Simulation summary

Compound  Symmetry  Case  Method  Mean distance to the nearest neighbour [Å]  Mean distance from the Pb site to its 4 nearest neighbours [Å]
AgCuHgPbTe4  I-4  on the lattice of AgCuHgGeTe4  r2SCAN  2.604  2.858